DFT results

zinc-blende ZnSe, uniaxial strain ∥ [110]: +1.5%; r2SCAN+D3(BJ); strain-induced change in total energy 1.131 meV atom⁻¹; axial stress under uniaxial loading (tensile positive) 1.232 GPa